First-principles data

Calculations on a (100) slab of monoclinic Ni4ZnO5 (C2/m) (12.8 Å film) with MACE-MPA-0 (machine-learned potential) (remark: not the ground state) yield a surface energy σ of 2.3 J/m2. Calculations on a (110) slab of tetragonal Pd5Cu4 (I4/mmm) (22.7 Å film) with PET-OMat-S (machine-learned potential) yield a surface energy σ of 1.5 J/m2. With r2SCAN, we obtain for the (101) surface of CaLaCo4Ge4 (P4/mmm) (11.1 Å film) a surface energy σ of 1.5 J/m2. Calculations on a (101) slab of tetragonal Ti5ZnSb2 (I4/mcm) (9.2 Å film) with PET-OMAD-S (machine-learned potential) yield a surface energy σ of 1.6 J/m2. Calculations on the (100) surface of Rh3Cu7 (C2/m) (12.9 Å film) with r2SCAN yield a surface energy σ of 2.2 J/m2. With BEEF-vdW, we obtain for a (110) slab of monoclinic Ni3Cu7 (C2/m) (10.2 Å film) (remark: doubtful: it includes the strain energy of another functional's geometry) a surface energy σ of 1.7 J/m2. Calculations on a (100) slab of tetragonal YTiIr2Al (I-4m2) (6.0 Å film) with HSE06 (remark: doubtful: it includes the strain energy of another functional's geometry) yield a surface energy σ of 1.7 J/m2. With SevenNet-l3i5 (machine-learned potential), we obtain for the (010) surface of IrPTe (Pmn21) (19.6 Å film) a surface energy σ of 1.0 J/m2. Calculations on the (100) surface of CsAgCdTe2 (I-4m2) (6.8 Å film) with HSE06 yield a surface energy σ of 0.3 J/m2. Calculations on a (100) slab of orthorhombic barium trisulfide (BaS3) (Aea2) (3.4 Å film) with PBEsol yield a surface energy σ of 0.3 J/m2. With r2SCAN, we obtain for a (110) slab of tetragonal Sc5GeTe4 (I4/m) (12.9 Å film) a surface energy σ of 0.5 J/m2. Calculations on the (110) surface of HfZrGa2 (I41md) (4.1 Å film) with LDA (remark: doubtful: it includes the strain energy of another functional's geometry) yield a surface energy σ of 2.0 J/m2. With PBEsol, we obtain for a (001) slab of monoclinic SrGeN2 (P21/c) (13.1 Å film) a surface energy σ of 1.2 J/m2. With PBEsol, we obtain for the (100) surface of InGa4Sb5 (I-4) (14.7 Å film) a surface energy σ of 0.7 J/m2. With WC, we obtain for the (10-10) surface of CdSn3Se4 (R-3m) (6.0 Å film) (remark: doubtful: it includes the strain energy of another functional's geometry) a surface energy σ of 0.5 J/m2. Calculations on the (100) surface of TaPt2Ni (Pmmn) (8.8 Å film) with BLYP (remark: doubtful: it includes the strain energy of another functional's geometry) yield a surface energy σ of 1.5 J/m2. With r2SCAN, we obtain for a (110) slab of tetragonal TaRuAu (I4mm) (4.7 Å film) a surface energy σ of 1.9 J/m2. Calculations on the (110) surface of RuIr (I41/amd) (6.7 Å film) with PET-MAD-S 1.6 (machine-learned potential) yield a surface energy σ of 3.1 J/m2. Calculations on a (11-20) slab of trigonal Ca3STe2 (P-3m1) (4.3 Å film) with PBEsol yield a surface energy σ of 0.6 J/m2. Calculations on a (110) slab of orthorhombic Nb2CN (Cmc21) (12.4 Å film) with LDA (remark: doubtful: it includes the strain energy of another functional's geometry) yield a surface energy σ of 3.0 J/m2. Calculations on a (100) slab of tetragonal BaPd2InAl (P4/nmm) (9.1 Å film) with r2SCAN yield a surface energy σ of 0.8 J/m2. Calculations on a (010) slab of monoclinic Hf2NiGeSi (C2/m) (5.8 Å film) with HSE06 (remark: doubtful: it includes the strain energy of another functional's geometry) yield a surface energy σ of 2.4 J/m2. With HSEsol, we obtain for the (11-20) surface of Na4BaAs2 (R-3m) (12.5 Å film) (remark: doubtful: it includes the strain energy of another functional's geometry) a surface energy σ of 0.5 J/m2. With PBEsol, we obtain for a (001) slab of cubic Ta3Ga2N (P4132) (3.5 Å film) a surface energy σ of 2.6 J/m2.